Computed values

The (001) face of Au2B4TaTi2 (P2_1/m, #11) was studied in r²SCAN (remark: on (001), next to Au), where its r2SCAN H2O(g) dissociative chemisorption barrier equals 1.09 eV, its r2SCAN H2O* dissociation barrier equals 1.40 eV, its TS energy for H2O bond scission calculated with the r2SCAN meta-GGA equals 1.09 eV and its r2SCAN final-state (FS) energy of H2O split into neighbouring adsorbates equals 0.37 eV. The (0001) face of Al2C2Ta3 (R-3m, #166) was studied in r²SCAN (remark: on (0001), with the saddle 0.56 eV below the gas), where its r2SCAN H2O(g) dissociative chemisorption barrier equals 0.00 eV. The (010) surface of TaNbBC (Cmcm) was studied in r²SCAN (remark: on the Nb side of (010), with the saddle 0.84 eV below the gas), where its r2SCAN H2O(g) dissociative chemisorption barrier equals 0.00 eV. Within r²SCAN, the (112) face of Ac2AuPd5 (P4/mmm, #123) (remark: on (112), with the saddle 0.45 eV below the gas) is found to have a r2SCAN H2O(g) dissociative chemisorption barrier of 0.00 eV. The (001) face of BaCu9Ge4 (I4/mcm, #140) was studied in r²SCAN (remark: on (001), O next to Ba and Cu, H to Cu), where its r2SCAN H2O(g) dissociative chemisorption barrier equals 0.33 eV, its r2SCAN H2O* dissociation barrier equals 0.99 eV, its TS energy for H2O bond scission calculated with the r2SCAN meta-GGA equals 0.33 eV and its r2SCAN final-state (FS) energy of H2O split into neighbouring adsorbates equals -0.89 eV. The (121) face of Pt3Si (Immm, #71) was studied in r²SCAN (remark: on (121), next to Pt), where its r2SCAN H2O(g) dissociative chemisorption barrier equals 0.33 eV, its r2SCAN H2O* dissociation barrier equals 1.00 eV, its TS energy for H2O bond scission calculated with the r2SCAN meta-GGA equals 0.33 eV and its r2SCAN final-state (FS) energy of H2O split into neighbouring adsorbates equals 0.13 eV. The (100) surface of Rh2Ir2Si3As (P21/c) was studied in r²SCAN (remark: on (100), O next to As, H to Rh), where its r2SCAN H2O(g) dissociative chemisorption barrier equals 1.24 eV, its r2SCAN H2O* dissociation barrier equals 1.52 eV, its TS energy for H2O bond scission calculated with the r2SCAN meta-GGA equals 1.24 eV and its r2SCAN final-state (FS) energy of H2O split into neighbouring adsorbates equals 0.12 eV. Within r²SCAN, the (111) face of Ni7Pt48Y2Zn7 (Fm-3m, #225) (remark: on the YPt12Zn3 side of (111), with the saddle 0.57 eV below the gas) is found to have a r2SCAN H2O(g) dissociative chemisorption barrier of 0.00 eV.